Computed values

HfPt2Sc2 (P-3m1, #164) | LDA | DOS within ~0.2 eV of EF: 0.618 states/eV per atom